DFT results

| Crystal | Theory | Remark | Bond dissociation energy at 298 K (as an enthalpy) [kJ/mol] |
|---|---|---|---|
| gas-phase reaction TeCl(NMe2) → TeCl + NMe2 | ωB97M(2)//PBE0-D3(BJ) | not checked against measurements; spin-orbit coupling is treated only roughly | 204.2 |
| gas-phase reaction NbH5 → NbH4 + H | ωB97M(2)//PBE0-D3(BJ) | not checked against measurements | 232.3 |